Computed values

- InP (F-43m), vacancy on the In sublattice at the P core of the perfect 60° dislocation, Burgers vector 1/2⟨110⟩, line along ⟨110⟩, glide plane (111), core structure: glide set, with a 5/7 ring and a single period, one defect per 16.7 Å of line: r2SCAN (remark: this method missed its lab check in Si; the core shifts or is rebuilt, so it depends on the defects' spacing; includes the potential of a charged line, which depends on the cell; a neighbour fills the vacancy at the core or in the bulk) binding energy to the dislocation in charge state +1 (positive = attractive) 1.87 eV
- SiC (F-43m), interstitial C at the C core of the 90° Shockley partial, Burgers vector 1/6⟨112⟩, line along ⟨110⟩, glide plane (111), core structure: glide set, with the double-period reconstruction, one defect per 12.3 Å of line: r2SCAN (remark: this method missed its lab check in Si) defect–dislocation binding energy at E$_{F}$ = E$_{V}$ + 0.52 eV, positive for attraction 4.63 eV, defect–dislocation binding energy at E$_{F}$ = E$_{V}$ + 1.72 eV, positive for attraction 5.67 eV
- GaN (P63mc), interstitial Na at the threading screw (c-type) dislocation, Burgers vector [0001], line along [0001], lowest core structure found, one defect per 10.4 Å of line: r2SCAN (remark: this method missed its lab check in Si) binding energy to the dislocation in charge state +1 (positive = attractive) 1.66 eV
- Si (Fd-3m), interstitial Au at the Frank partial of interstitial type, Burgers vector 1/3⟨111⟩, line along ⟨110⟩, fault plane (111), core structure: 5/7 ring, with every atom fourfold, one defect per 15.4 Å of line: r2SCAN (remark: this method missed its lab check) defect–dislocation binding energy at E$_{F}$ = E$_{V}$ + 0.16 eV, positive for attraction 2.05 eV, defect–dislocation binding energy at E$_{F}$ = E$_{V}$ + 0.42 eV, positive for attraction 2.13 eV